Ni3RhTa2 in Amm2 by optPBE-vdW (remark: doubtful: the cell and its end members may not have kept one structure) => mixing energy relative to TaRh2 and TaNi2 in the Immm structure -11.86 meV atom⁻¹